LaTeCl (P4/nmm)
functional: r²SCAN+rVV10
Pugh's ratio B/G: 2.01
longitudinal sound velocity: 4.20 km s⁻¹
shear-wave speed c_s: 2.30 km s⁻¹
average speed of sound: 2.56 km s⁻¹
T_Debye: 250 K
amorphous limit of the lattice thermal conductivity: 0.53 W/m-K